First-principles data

Task: estimate the HSE06+D3(BJ) result for C<sub>4</sub>H<sub>10</sub>F<sub>4</sub>GeS<sub>2</sub> in P2<sub>1</sub>/c (under an applied pressure of 6 GPa).
Answer: electron effective mass m* 1.53 m_0